First-principles data

LiGe2N3(110) in Cmc2_1, No. 36, LiGeN termination above N, from the bulk band edges / HSE06 / IP: 6.52 eV
La2ZrS5 in Pnma, (100) surface, ending in ZrS over 2 S, from the bulk band edges / HSE06 / IP: 5.89 eV